SnGe5(1 0 0) slab (Cmc2_1), H-terminated 12.3 Å slab by DFT (LDA) → calculated direct gap E_g,dir 0.814 eV
CsRbAuP (Ama2), (010) surface, 19.0 Å film by DFT (LDA) → ionization potential (IP) 0.92 eV